Simulation summary

| crystal | symmetry | case | theory | net magnetic moment [μB/atom] |
|---|---|---|---|---|
| SrMnPdAs2 | I-4m2 | (100) surface, 4.2 Å film | HSE06 | 0.7 |
| Y4Co4InGa | C2 | - | r2SCAN+rVV10 | 0.2 |